Simulation summary

compound, space group, functional, calculated lowest direct bandgap [eV]
monoclinic calcium tantalum tungsten oxide (Ca2TaWO6), No. 14, HSE06, 1.60